W2CuAl5 [P-4m2] was studied in r2SCAN with the RPA's correction, where its mean energy of a set of vacancies with the RPA's correction equals 1.99 eV.